α-cristobalite SiO2(101) with 4.9 single silanols per nm², band of the torsion of NH2 bonded to Hf (mixed with the motion of the slab's own bonds; one mode per cell) at the reacting site after the step O-HfCl3* + NH3 → O-HfCl2(NH2)* + HCl (earlier: HfCl4 binds at O-H and loses Cl as HCl), 1.6 nm² cell | r2SCAN+rVV10 (remark: the product may have lower forms; less sure, as it couples to atoms that were held) | participation of the named motion in the band: 72 %